DFT results

tetragonal Au2Mg4Sr (No. 136)
functional: r2SCAN meta-GGA
electric field gradient Vzz at Sr: -1.12 ×10²¹ V/m²
strontium electric field gradient (EFG) asymmetry parameter: 0.18
Sr quadrupolar coupling magnitude: 8.29 MHz
highest Sr NQR frequency: 1.38 MHz
electric field gradient Vzz at Mg: 1.08 ×10²¹ V/m²
magnesium electric field gradient (EFG) asymmetry parameter: 0.66

monoclinic FrTe8Y5 (No. 12)
functional: r²SCAN+rVV10
electric field gradient Vzz at Fr: 15.0 ×10²¹ V/m²
francium electric field gradient (EFG) asymmetry parameter: 0.55

Rb2IrCl4F2 (C2/m)
functional: r²SCAN+rVV10
electric field gradient Vzz at Rb: 1.78 ×10²¹ V/m²
rubidium electric field gradient (EFG) asymmetry parameter: 0.15
Rb quadrupolar coupling magnitude: 5.73 MHz
highest Rb NQR frequency: 2.88 MHz
electric field gradient Vzz at Cl: 20.5 ×10²¹ V/m²
chlorine electric field gradient (EFG) asymmetry parameter: 0.22

tetragonal Fe2NiRh (No. 139)
functional: r2SCAN meta-GGA
electric field gradient Vzz at Rh: -0.60 ×10²¹ V/m²
rhodium electric field gradient (EFG) asymmetry parameter: 0.00